First-principles data

crystal & case & method & remark & result \\
\hline
first intermediate in the aqueous cleavage of the Si-F bond of Si(OSiH3)3-F (a cluster model of fluorinated SiO2) by water (helped by NH3) & 3 further explicit waters, etchant at 1 mol/L, associative path; at this point: adduct & ωB97M-V/SMD//B3LYP-D4 & - & WBI of the Si–F bond to the leaving group 0.48; partial charge on the central Si from IAO population analysis 1.91 e; IAO charge on the leaving F -0.62 e \\
clean Ru(0001) & C atom (in C12H10Mo; bonded to H, 2 C and Mo, and to Ru of the surface) of reacted Mo(C6H6)2 (split into C12H10Mo (on Ru) and 2 × H (on Ru)), coverage = 0.99/nm2 & RPBE ΔSCF on r2SCAN+rVV10 geometries & not checked against measurements; other products may be lower & core-level C 1s binding-energy shift (relative to C bonded to H, 2 C and Mo in gaseous Mo(C6H6)2, after adding the adsorbate-free surface's work function) -0.86 eV \\